Simulation summary

At the HSE06 ΔSCF on r²SCAN geometries level, an In atom (neighbours O at 2.04, 2.15, 2.17, 2.21 and 2.27 Å; nearest metal Ga at 2.97 Å; 2.4 Å from the defect) at an O vacancy (charge +2; the missing O was bonded to 2 In and 1 Ga; nearest metals In at 2.3 Å, Ga at 2.3 Å, In at 2.4 Å, Ga at 3.2 Å and In at 3.4 Å) in In-Ga-O in the amorphous phase (In:Ga at. ratio 3:1) (remark: not checked against measurements; a learned potential made the glass; includes a lasting rearrangement of the glass; without the cell's charged background, about 0.2 eV higher per unit of positive charge) shows a core-electron binding energy shift ΔCEBE of In 3d from the In mean in the defect-free film of 0.67 eV.

At the HSE level, N(O)-N(O) in anatase TiO2 [No. 141] (charge +1, spin 1/2, about Cs symmetry, nucleus: N with 1 N at 1.31 Å and 3 Ti at 2.05 to 2.23 Å, part of the defect and with the most spin) (remark: this charge is never the stable one) shows a ¹⁴N A-tensor eigenvalue of smallest magnitude of -6.97 MHz, a nitrogen-14 hyperfine interaction tensor eigenvalue with the middle absolute value of -8.54 MHz, a ¹⁴N hyperfine A-tensor eigenvalue with the largest absolute value of 48.6 MHz and a core-polarization correction to the ¹⁴N Fermi-contact hyperfine coupling of -19.2 MHz.

At the r²SCAN level, vacancy-trapped carbon in Hf [No. 194] (C 6-fold coordinated to Hf, vacancy creation included, relative to C in diamond) (remark: not checked against measurements; a site further from the vacancy may bind it more) shows an energy of solution ΔE_sol (ZPE not included) of 0.45 eV.

According to HSE06 on r²SCAN geometries, the B knock-on in BN (h-BN structure, bonded to 3 N, 192-atom cell, 0 K, r2SCAN+rVV10 lattice parameters, PKA direction [-1 0.31 0.69 0.57] in four-index notation, 47° off-bond, 0.8 Å impact parameter on the N atom 4.0 Å ahead, individual trajectory, recoil energy 42.8 eV) (remark: not checked against measurements; run without spin, though a magnetic state lies lower) has an E_stored (relaxed defect configuration) of 19.01 eV.

At the PBEsol + Landauer transport level, tungsten substituting for Si at the Σ9 (221)[1-10] symmetric tilt grain boundary in fluorite CoSi2 (2.36 solute atoms/nm²) (remark: the same calculation in r2SCAN missed its lab check on pure metals' clean boundaries; the solute changed the boundary's structure; may not be converged) shows an excess specific resistance relative to the clean boundary of 0.85 fΩ m², an area-normalized resistance of 2.74 fΩ m², a 1 − T̄ (T̄ = mean electron transmission probability) of 69.2 % and a Landauer conductance per unit area of 0.2524 ×10¹⁵ S/m².

At the r²SCAN level, In on Ga's site at the Ga core of the Lomer edge dislocation in GaP [F-43m] (Burgers vector 1/2⟨110⟩, line along ⟨110⟩, glide plane (001), core structure: 5/7 ring, one defect per 15.4 Å of line) (remark: this method missed its lab check in Si; the crystal between the cell's cores is strongly sheared) shows a defect–dislocation binding energy at EF = EV + 0.34 eV, positive for attraction of 0.53 eV and a defect–dislocation binding energy at EF = EV + 1.14 eV, positive for attraction of 0.53 eV.

At the r²SCAN+rVV10 level, the band of the antisymmetric Si-O stretch of OH bonded to Si (one mode per cell) on amorphous SiO2 with 2.1 OSiMe3/nm² and 2.1 OH/nm² (in-plane cell area of 1.5 nm²) (remark: such values missed their lab check in r2SCAN+rVV10; one small patch, and a learned potential made the glass) shows a harmonic vibrational frequency of 1054 1/cm and a ν̃_harm with H replaced by ²H of 1019 1/cm.

At the r²SCAN with half a core hole level, an O atom (neighbours Ga at 1.80 Å (which has 4 O), Ga at 1.81 Å (4 O); 1.99 Å from the defect) at an O vacancy (charge 0; the missing O was bonded to 2 In and 1 Ga; nearest metals In at 1.7 Å, In at 1.7 Å, Ga at 2.6 Å, Ga at 3.1 Å and Ga at 3.3 Å) in In-Ga-O in the amorphous phase (In:Ga at. ratio 2:1) (1 eV line broadening, absolute energy scale set by the measured peak of ZnO) (remark: such values missed their lab check; a learned potential made the glass; it may ionize in a larger cell) shows a leading-edge position of the O K-edge XAS at σ_abs = 0.25 Mb of 531.85 eV, an E_centroid (O K-edge XAS, 528–548 eV) of 538.87 eV, an O K-edge NEXAFS peak position (1st of 3) of 534.7 eV, an O K-edge photoabsorption peak location (no. 2 of 3) of 537.3 eV and an E_peak (O K-edge absorption, peak 3 of 3) of 544.5 eV.

At the LAK ΔSCF on r²SCAN geometries level, a Ga atom (with a share of the trapped electrons; neighbours O at 1.88, 1.93 and 2.02 Å; nearest metal Zn at 2.65 Å; 1.6 Å from the defect) at an O vacancy (charge 0; the missing O was bonded to 1 In, 1 Ga and 1 Zn; nearest metals Zn at 1.6 Å, Ga at 1.6 Å, In at 2.2 Å, Ga at 3.2 Å and Ga at 3.7 Å) in non-crystalline In–Ga–Zn oxide with [In]:[Ga]:[Zn] = 3:2:1 (remark: not checked against measurements; a learned potential made the glass) shows a core-electron binding energy shift ΔCEBE of Ga 2p from the Ga mean in the defect-free film of -0.47 eV.

According to optB86b-vdW on r²SCAN geometries, Zn migration by the vacancy mechanism in WC [P-6m2] (on W's site, paired with a vacancy of W) (remark: not checked against measurements) has an Eb(solute–vacancy), with Eb > 0 for attraction of 0.60 eV.

According to HSE, Y(Hf) in ordered Hf0.5Zr0.5O2 [No. 65] has a displacement of Y from the lattice site in charge state +1 of 0.07 angstrom.

At the r²SCAN+rVV10 level, the band of the bend of SiH bonded to three Si (4 modes per cell) at the reacting site after the step B2H6(g) → BH3* + BH3(g) (at two neighbouring top atoms (bare Si and bare Si)) on otherwise H-terminated Si(111) (in-plane cell area of 1.2 nm²) (remark: the product may have lower forms) shows an intensity-weighted band center in the harmonic approximation of 620 1/cm and a ν̃_harm with H replaced by ²H of 462 1/cm.